Calculated properties

r2SCAN+rVV10 gives La$_3$Se$_2$S (I4/mmm, tetragonal) a n(La 5d) per atom summed over filled states of 2.1, a n(La 4f) per atom summed over filled states of 0.2, a mean energy of the filled lanthanum 4f states measured from the Fermi level of -2.30 eV, a n(Se 4p) per atom summed over filled states of 4.4, a mean energy of the filled selenium 4p states measured from the Fermi level of -4.47 eV and a n(S 3p) per atom summed over filled states of 4.5.
r2SCAN+rVV10 predicts that Ag2TeS (Cm) has a n(S 3p) per atom summed over filled states of 4.6 and a normalized first moment of the occupied S 3p projected density of states about the VBM of -3.51 eV.